Formula, Symmetry, Case, Method, Remark, Result
barium bismuth oxide (Ba₃BiO), #221, -, r2SCAN+rVV10, -, shear modulus 24 GPa; Young's modulus 62 GPa
magnesium hafnium nitride (MgHfN₂), #141, -, HSEsol, -, "electronic permittivity 7.00; lowest optical vibration at Γ 139 cm⁻¹; highest vibration at Γ, with the longitudinal shift 746 cm⁻¹"
barium strontium lanthanum oxide (Ba₂₄Sr₇LaO₃₂), #160, -, r2SCAN0, -, density 5.88 g/cm³; energy above competing phases 49 meV/atom
Ba5Ir4VO18, P1, -, DFT-r2SCAN, the magnetic order is undecided, net magnetic moment 0.04 μB per atom
Cu2Ga2Te3Se, C2, "neutral Cu vacancy, Cu-rich", r2SCAN+rVV10, -, formation energy 0.11 eV
PrBi₂O₄Cl, #123, -, vdW-DF-cx, 4f moments left out, net magnetic moment 0.00 μB per atom
cesium silver zirconium telluride (Cs₂Ag₂ZrTe₄), #21, -, HSE06+D3, -, theoretical least direct gap 2.26 eV; theoretical band gap with spin-orbit coupling 1.82 eV; density 5.83 g/cm³; energy above competing phases -20 meV/atom
lanthanum iridium antimonide (LaIrSb), #62, (101) face, the study of adsorption in HSE06+D4 (starting from r2SCAN's structures), -, adsorption energy of O by HSE06+D4 -0.84 eV; adsorption energy of C by HSE06+D4 3.24 eV; adsorption energy of C less that of O by HSE06+D4 4.07 eV
sarcopside-type Ni₃(PO₄)₂, -, -, r2SCAN+U, -, density 4.38 g/cm³; energy above competing phases -31 meV/atom
zirconium gallium nitride (Zr₃GaN), #63, (130) face, DFT-r2SCAN, -, work function 3.77 eV
Ni2Si3, P-3m1, -, DFT-r2SCAN, -, net magnetic moment 0.00 μB per atom
Zr9O2N4, P-3c1, (10-13) surface, DFT-r2SCAN, -, surface energy 2.09 J/m²
Zr-Mn-Sn compound ZrMn₆Sn₆, #191, -, DFT-r2SCAN, -, shear modulus 54 GPa; Young's modulus 128 GPa
hafnium aluminum carbide (HfAl₄C₄), #164, face: (0 0 1), DFT-r2SCAN, -, surface energy of the lowest termination of (001) 1.23 J/m²; work function of the lowest termination of (001) 4.02 eV
ScSbO₃, #160, (10-10) face, r2SCAN+rVV10, -, surface energy 1.04 J/m²
strontium aluminum oxide (Sr₂Al₂O₅), #46, -, r2SCAN+rVV10, -, density 4.63 g/cm³; energy above competing phases 34 meV/atom; cohesive energy 6.11 eV/atom